{"formula": "CaLaZn4", "sg": "Imm2", "xc": "PET-OMat-S (machine-learned potential)", "bulk modulus [GPa]": 48}
{"formula": "In5AlP5As", "sg": "P3m1", "xc": "rSCAN", "calculated band gap [eV]": 0.89}
{"formula": "MgZnK2F6", "sg": "Fm-3m", "xc": "GGA-PBEsol", "Poisson's ratio (Hill average)": 0.273, "longitudinal speed of sound in a polycrystal [km/s]": 6.001, "transverse speed of sound in a polycrystal [km/s]": 3.353, "elastic Debye temperature [K]": 472.5}
{"formula": "BaSc2Mg", "sg": "Fm-3m", "xc": "vdW-DF3-opt2", "volume [Å³ per atom]": 28.4}
{"formula": "Fe2Ni3Ag", "sg": "P4/mmm", "xc": "vdW-DF-cx", "density of states within about 0.2 eV of the Fermi level [states/eV per atom]": 0.782, "spin polarisation near the Fermi level [%]": -53.88, "largest spin moment on one atom [μB]": 2.605}
{"formula": "In5As2Sb3", "sg": "Imm2", "xc": "r²SCAN", "remark": "without LO-TO splitting", "top optical phonon [cm⁻¹]": 213}
{"formula": "Tl2PdCl3Br", "sg": "Amm2", "xc": "GGA-PBEsol", "energy of formation [eV per atom]": -0.81}
{"formula": "TaPd2", "sg": "Immm", "xc": "optB88-vdW", "calculated band gap [eV]": 0.00}